{"compound": "wurtzite aluminium nitride", "space_group": "P6₃mc", "system": "Y-Y pair (YAl–YAl), charge -1, spin 1/2, about Cs symmetry, nucleus: Al with 4 N at 1.87 to 1.90 Å, 5.33 Å from the atom with the most spin", "method": "r2SCAN on HSE06 geometries", "remark": "the isotropic part lacks core polarization", "isotropic ²⁷Al HFCC [MHz]": 33.5, "²⁷Al anisotropic hyperfine constant b (A∥ = a + 2b) [MHz]": 1.36}